DFT results

With DD-r2SCAN, we obtain for an interstitial H atom next to an interstitial H atom in hafnon (hafnium silicate) (lowest-energy configuration for each charge state) (remark: not checked against measurements) a (2-/0) transition level above the valence band of 6.40 eV, a linear pressure coefficient of ε(0/-2) − E_VBM of 4 meV/GPa and a pressure dependence of the (0/-2) level depth below EC, d(EC − ET)/dP of 21 meV/GPa.

Calculations on the gas-phase reaction SiCl2I2 → SiCl2 + I2 with r2SCAN-D4//PBE0-D3(BJ) (remark: not checked against measurements) yield a ΔHr(T = 298 K) of 295.7 kJ mol⁻¹.